Simulation summary

## monoclinic Cs₃GeTe₃ [C2/c]
r2SCAN results
net spin moment: 0.00 Bohr magnetons per atom

## monoclinic Mg₂Sn₂As₃P [C2]
r2SCAN results
net spin moment: 0.00 Bohr magnetons per atom